| Formula | Space group | Functional | Result |
|---|---|---|---|
| IrLi₅O₄ | No. 12 | r2SCAN | a 4.705 Å; lattice parameter b 9.244 Å; unit-cell parameter c 4.709 Å; density ρ 4.856 g/cm^3; avg. NN distance rNN 1.949 Å; β (conventional cell) 103.7 degrees |
| H₄NiO₂Br₂ | No. 12 | r2SCAN | net magnetic moment μ 0.22 Bohr magnetons per atom |